compound, space group, theory, ω_max(Γ) of the simulation cell [1/cm]
SnIrMnTi, F-43m, PBEsol, 272.9